First-principles data

With r²SCAN with semicore states, we obtain for an In atom (bonded to 5 O at 2.11 to 2.20 Å) in low-density amorphous InGaZnO4 (4.75 g/cm³) (defect-free quenched configuration #3) (remark: such values missed their lab check, which had only other elements; a learned potential made the glass) a quadrupole coupling C_Q of ¹¹⁵In of 325 MHz.

Calculations on an In atom (bonded to 6 O; 2.61 Å from the defect) at interstitial H (charge -1; as a hydroxyl; nearest metals In at 2.6 Å, In at 2.6 Å, Ga at 2.6 Å, In at 3.0 Å and In at 3.1 Å) in a-In–Ga–Zn–O with cation ratio In:Ga:Zn = 2:1:1 with LAK on r²SCAN geometries (remark: such values missed their lab check, which had only other elements; a learned potential made the glass; it may ionize in a larger cell; metals trap two of the electrons, and in HSE06 such forms are almost never as stable as charge +1; includes a lasting rearrangement of the glass) yield a quadrupole coupling C_Q of ¹¹⁵In of 193 MHz.

With r²SCAN, we obtain for an In atom (bonded to 5 O and 1 H; to 5 O without the defect; 2.12 Å from the defect) at an O vacancy holding one H (charge +1; as H on metal; the missing O was bonded to 4 In; nearest metals In at 2.1 Å, In at 2.2 Å, In at 2.3 Å, Ga at 3.3 Å and In at 3.6 Å) in amorphous In-Ga mixed oxide with a molar In-to-Ga ratio of 1:2 (remark: such values missed their lab check, which had only other elements; a learned potential made the glass) a quadrupole coupling C_Q of ¹¹⁵In of 160 MHz and a field-gradient asymmetry η of 0.82.

Calculations on an In atom (with a share of the trapped electrons; neighbours O at 2.09, 2.22, 2.23 and 2.31 Å; nearest metal In at 2.80 Å; 2.11 Å from the defect) at an O vacancy holding one H (charge -1; as H on metal; the missing O was bonded to 3 In; nearest metals In at 2.1 Å, In at 2.1 Å, In at 2.3 Å, In at 3.5 Å and Zn at 3.5 Å) in amorphous In-Zn mixed oxide with a molar In-to-Zn ratio of 1:5 with r²SCAN (remark: such values missed their lab check, which had only other elements; a learned potential made the glass; it may ionize in a larger cell; metals trap two of the electrons, and in HSE06 such forms are almost never as stable as charge +1) yield a quadrupole coupling C_Q of ¹¹⁵In of -182 MHz and a field-gradient asymmetry η of 0.88.

Calculations on an In atom (bonded to 4 O and 1 H; to 5 O without the defect; 2.00 Å from the defect) at an O vacancy holding one H (charge -1; as H on metal; the missing O was bonded to 2 In and 2 Zn; nearest metals Zn at 1.9 Å, In at 2.1 Å, In at 2.1 Å, Zn at 2.5 Å and In at 3.2 Å) in a-In–Ga–Zn–O with cation ratio In:Ga:Zn = 5:1:6 with HSE06 on r²SCAN geometries (remark: such values missed their lab check, which had only other elements; a learned potential made the glass; it may ionize in a larger cell; metals trap two of the electrons, and in HSE06 such forms are almost never as stable as charge +1) yield a quadrupole coupling C_Q of ¹¹⁵In of -265 MHz.

Calculations on an In atom (bonded to 5 O at 2.08 to 2.26 Å) in amorphous In-Ga oxide (In:Ga = 1:5) (defect-free, quenched sample 1) with HSE06 on r²SCAN geometries (remark: such values missed their lab check, which had only other elements; a learned potential made the glass) yield a quadrupole coupling C_Q of ¹¹⁵In of -320 MHz.

Calculations on an In atom (bonded to 5 O; 2.81 Å from the defect) at interstitial H (charge -1; as H on metal; nearest metals In at 1.9 Å, In at 2.0 Å, In at 2.8 Å, In at 2.8 Å and In at 3.3 Å) in non-crystalline In2O3 with LAK on r²SCAN geometries (remark: such values missed their lab check, which had only other elements; a learned potential made the glass; usually not the lowest form at this charge; the sign means little, as η is near 1) yield a quadrupole coupling C_Q of ¹¹⁵In of 189 MHz.

Calculations on an In atom (bonded to 5 O; 3.89 Å from the defect) at an O vacancy (charge +2; the missing O was bonded to 1 Ga and 3 Zn; nearest metals Ga at 1.8 Å, Zn at 2.0 Å, Zn at 2.2 Å, Zn at 2.7 Å and In at 3.6 Å) in a-In–Ga–Zn–O with cation ratio In:Ga:Zn = 2:1:2 with LAK on r²SCAN geometries (remark: such values missed their lab check, which had only other elements; a learned potential made the glass; the sign means little, as η is near 1) yield a quadrupole coupling C_Q of ¹¹⁵In of -245 MHz.

With LAK on r²SCAN geometries, we obtain for an In atom (bonded to 5 O; 3.95 Å from the defect) at an O vacancy (charge 0; the missing O was bonded to 1 In, 1 Ga and 1 Zn; nearest metals In at 1.4 Å, Zn at 1.9 Å, Zn at 2.7 Å, Ga at 3.1 Å and In at 3.4 Å) in amorphous In-Ga-Zn oxide (In:Ga:Zn = 4:2:3) (remark: such values missed their lab check, which had only other elements; a learned potential made the glass) a quadrupole coupling C_Q of ¹¹⁵In of 145 MHz.

With HSE06 on r²SCAN geometries, we obtain for an In atom (bonded to 6 O; 3.41 Å from the defect) at interstitial H (charge +1; as a hydroxyl; nearest metals Ga at 2.3 Å, In at 2.6 Å, In at 2.8 Å, In at 3.0 Å and In at 3.0 Å) in amorphous In-Ga mixed oxide with a molar In-to-Ga ratio of 3:1 (remark: such values missed their lab check, which had only other elements; a learned potential made the glass) a quadrupole coupling C_Q of ¹¹⁵In of 298 MHz.

With LAK on r²SCAN geometries, we obtain for an In atom (bonded to 6 O; to 5 O without the defect; 3.50 Å from the defect) at interstitial H (charge -1; as H on metal; nearest metals In at 1.8 Å, Zn at 2.3 Å, Zn at 2.6 Å, Zn at 2.7 Å and In at 3.2 Å) in amorphous In-Zn mixed oxide with a molar In-to-Zn ratio of 1:1 (remark: such values missed their lab check, which had only other elements; a learned potential made the glass; usually not the lowest form at this charge) a quadrupole coupling C_Q of ¹¹⁵In of -300 MHz.

Calculations on an In atom (bonded to 4 O; 3.49 Å from the defect) at an O vacancy holding one H (charge +1; as H on metal; the missing O was bonded to 1 In and 2 Ga; nearest metals Ga at 1.8 Å, In at 2.3 Å, Ga at 2.7 Å, In at 3.6 Å and In at 3.6 Å) in a-In–Ga–Zn–O with cation ratio In:Ga:Zn = 4:1:1 with r²SCAN (remark: such values missed their lab check, which had only other elements; a learned potential made the glass) yield a quadrupole coupling C_Q of ¹¹⁵In of 161 MHz and a field-gradient asymmetry η of 0.19.

With HSE06 on r²SCAN geometries, we obtain for an In atom (bonded to 6 O; 3.72 Å from the defect) at an O vacancy holding one H (charge +1; as H on metal; the missing O was bonded to 4 Zn; nearest metals Zn at 1.7 Å, Zn at 2.0 Å, Zn at 2.4 Å, Zn at 2.6 Å and Zn at 3.4 Å) in amorphous In-Zn oxide (In:Zn = 1:3) (remark: such values missed their lab check, which had only other elements; a learned potential made the glass; includes a lasting rearrangement of the glass) a quadrupole coupling C_Q of ¹¹⁵In of -135 MHz.

Calculations on an In atom (bonded to 6 O; 2.57 Å from the defect) at an O vacancy holding two H (charge +2; as one H on metal and a hydroxyl; the missing O was bonded to 3 In; nearest metals In at 2.1 Å, In at 2.1 Å, In at 2.3 Å, In at 3.4 Å and In at 3.6 Å) in amorphous In-Zn mixed oxide with a molar In-to-Zn ratio of 5:1 with r²SCAN (remark: such values missed their lab check, which had only other elements; a learned potential made the glass; includes a lasting rearrangement of the glass; the sign means little, as η is near 1) yield a quadrupole coupling C_Q of ¹¹⁵In of 168 MHz and a field-gradient asymmetry η of 1.

With LAK on r²SCAN geometries, we obtain for an In atom (bonded to 5 O and 1 H; to 5 O without the defect; 1.90 Å from the defect) at interstitial H (charge -1; as H on metal; nearest metals Zn at 1.8 Å, In at 1.9 Å, In at 2.8 Å, Zn at 3.1 Å and Ga at 3.3 Å) in a-In–Ga–Zn–O with cation ratio In:Ga:Zn = 3:1:2 (remark: such values missed their lab check, which had only other elements; a learned potential made the glass; usually not the lowest form at this charge) a quadrupole coupling C_Q of ¹¹⁵In of 250 MHz.

With r²SCAN, we obtain for an In atom (bonded to 6 O; 3.15 Å from the defect) at interstitial H (charge -1; as H on metal; nearest metals In at 1.9 Å, In at 2.2 Å, In at 2.6 Å, In at 3.2 Å and In at 3.3 Å) in a-In–Ga–Zn–O with cation ratio In:Ga:Zn = 10:1:1 (remark: such values missed their lab check, which had only other elements; a learned potential made the glass; usually not the lowest form at this charge) a quadrupole coupling C_Q of ¹¹⁵In of 100 MHz and a field-gradient asymmetry η of 0.74.

Calculations on an In atom (bonded to 4 O; to 6 O without the defect; 2.47 Å from the defect) at an O vacancy (charge 0; the missing O was bonded to 4 In; nearest metals In at 1.7 Å, In at 1.8 Å, In at 2.5 Å, Zn at 2.9 Å and In at 2.9 Å) in amorphous In-Zn mixed oxide with a molar In-to-Zn ratio of 1:2 with r²SCAN (remark: such values missed their lab check, which had only other elements; a learned potential made the glass; includes a lasting rearrangement of the glass) yield a quadrupole coupling C_Q of ¹¹⁵In of -266 MHz and a field-gradient asymmetry η of 0.13.

With r²SCAN, we obtain for an In atom (bonded to 5 O; 3.54 Å from the defect) at interstitial H (charge -1; as a hydroxyl; nearest metals Zn at 2.6 Å, In at 2.7 Å, In at 2.8 Å, Zn at 2.9 Å and In at 3.1 Å) in amorphous In-Zn mixed oxide with a molar In-to-Zn ratio of 2:1 (remark: such values missed their lab check, which had only other elements; a learned potential made the glass; it may ionize in a larger cell; metals trap two of the electrons, and in HSE06 such forms are almost never as stable as charge +1) a quadrupole coupling C_Q of ¹¹⁵In of -97 MHz and a field-gradient asymmetry η of 0.12.

Calculations on an In atom (bonded to 6 O at 2.11 to 2.23 Å) in a-In–Ga–Zn–O with cation ratio In:Ga:Zn = 3:2:1 (defect-free quenched configuration #2) with HSE06 on r²SCAN geometries (remark: such values missed their lab check, which had only other elements; a learned potential made the glass) yield a quadrupole coupling C_Q of ¹¹⁵In of -129 MHz.

Calculations on an In atom (bonded to 6 O at 2.02 to 2.44 Å) in amorphous In-Ga mixed oxide with a molar In-to-Ga ratio of 1:1 (defect-free quenched configuration #2) with HSE06 on r²SCAN geometries (remark: such values missed their lab check, which had only other elements; a learned potential made the glass) yield a quadrupole coupling C_Q of ¹¹⁵In of -249 MHz.

With LAK on r²SCAN geometries, we obtain for an In atom (bonded to 6 O at 2.16 to 2.28 Å) in a-In–Ga–Zn–O with cation ratio In:Ga:Zn = 5:1:3 (defect-free quenched configuration #1) (remark: such values missed their lab check, which had only other elements; a learned potential made the glass) a quadrupole coupling C_Q of ¹¹⁵In of -143 MHz.

With LAK on r²SCAN geometries, we obtain for an In atom (bonded to 5 O; 3.10 Å from the defect) at interstitial H (charge -1; as a hydroxyl; nearest metals Ga at 2.3 Å, Zn at 2.4 Å, Zn at 2.5 Å, Zn at 2.5 Å and In at 3.1 Å) in a-In–Ga–Zn–O with cation ratio In:Ga:Zn = 1:1:2 (remark: such values missed their lab check, which had only other elements; a learned potential made the glass; it may ionize in a larger cell; metals trap two of the electrons, and in HSE06 such forms are almost never as stable as charge +1) a quadrupole coupling C_Q of ¹¹⁵In of -275 MHz.